First-principles data

EAM (force field) predicts that tetragonal Al₅Co (P4/mmm, No. 123) has a bulk modulus of 82 GPa.